- pristine Ta(110), surface Ta atom (bonded to 10 Ta, and to W and Cl of the adsorbate; 0.1 Å below the adsorbate-free surface's top heavy atom) beside the adsorbed product of the step WCl4* → WCl3* + Cl* (earlier: WCl5 dissociates at its bond to Cl), adsorbed at an areal density of 0.81/nm²: r2SCAN ΔSCF on r2SCAN+rVV10 geometries (remark: its lab check passed, but had no case like this; the product may have lower forms) Ta 4f7/2 binding energy (referenced to the Fermi level, calibrated to one measured line) 21.74 eV, ΔE_B(Ta 4f7/2) relative to the substrate line 0.18 eV, Ta 4f7/2 BE shift from the substrate line (initial-state part only) 0.11 eV, final-state component of the Ta 4f7/2 CLS (referenced to the substrate line) 0.07 eV
- bare θ-TaN(0001), ending in Ta, surface Ta atom (bonded to 3 N, and to N of the adsorbate; 0.1 Å above the adsorbate-free surface's top heavy atom) beside reacted SiMe2(NMe2)2 (split into C4H12NSi (on Ta) and C2H6N (on Ta)), adsorbed at an areal density of 1.12/nm²: PBEsol ΔSCF on r2SCAN+rVV10 geometries (remark: its lab check passed, but had no case like this; the surface is metastable, as it has a lower form; its calibration, in a metal, may not carry over; other products may be lower) Ta 4f7/2 binding energy (referenced to the Fermi level, calibrated to one measured line) 22.67 eV